First-principles data

TiSnS4 (C2/m) | BEEF-vdW | density of states N(E) averaged over approximately E_F ± 0.4 eV 0.194 states/eV per atom
β-Mn-type Mo3Al2C, Cd incorporated on the Mo sublattice (Cd(Mo)), 1 out of 12 | SCAN | density of states N(E) averaged over approximately E_F ± 0.4 eV 0.557 states/eV per atom
Y4Po3Te (Pm-3m) | HSE06 | density of states N(E) averaged over approximately E_F ± 0.4 eV 0.646 states/eV per atom
Ca2Pd3Sb4 (I4/mmm), neutral Pd interstitial, 36-atom cell | OFR2 | density of states N(E) averaged over approximately E_F ± 0.4 eV 0.390 states/eV per atom
Ba2Ti2O5 (P4/mmm) | r2SCAN+rVV10 | density of states N(E) averaged over approximately E_F ± 0.4 eV 0.363 states/eV per atom
Pd5InSe (P4/mmm), Te incorporated on the Se sublattice (Te(Se)), 1 out of 4 | HSE06 | density of states N(E) averaged over approximately E_F ± 0.4 eV 0.312 states/eV per atom
MgNi2O4 (Cmcm), Co incorporated on the Ni sublattice (Co(Ni)), 1 out of 12 | r2SCAN+rVV10 | density of states N(E) averaged over approximately E_F ± 0.4 eV 0.193 states/eV per atom | DOS spin polarization near E_F 86.28 % | net magnetic moment of the simulation cell (spin only) 11 Bohr magnetons | largest single-site spin moment (m_max) 1.090 Bohr magnetons
MgSc2InN (P4/mmm), O substituting for N, 1 in 8 | HSE06 | density of states N(E) averaged over approximately E_F ± 0.4 eV 0.171 states/eV per atom
Sr2Au2Al (C2/m), neutral vacant Al site (Va(Al)), supercell size: 30 atoms | r²SCAN | density of states N(E) averaged over approximately E_F ± 0.4 eV 0.593 states/eV per atom
Sc4Cu2ZnAl (R-3m), neutral Zn vacancy, 32-atom cell | r²SCAN | density of states N(E) averaged over approximately E_F ± 0.4 eV 0.761 states/eV per atom
Y2Rh5P2 (P4/mmm), neutral vacant Y site (Va(Y)) (16-fold site), supercell size: 36 atoms | HSE06 | density of states N(E) averaged over approximately E_F ± 0.4 eV 0.408 states/eV per atom
MgCu2V2O8 (C2/m), Cl incorporated on the O sublattice (Cl(O)) (next to 2 Cu and 1 V), 1 out of 16 | r²SCAN (remark: not the ground state) | density of states N(E) averaged over approximately E_F ± 0.4 eV 0.124 states/eV per atom | DOS spin polarization near E_F -88.05 % | net magnetic moment of the simulation cell (spin only) 3 Bohr magnetons | largest single-site spin moment (m_max) 0.629 Bohr magnetons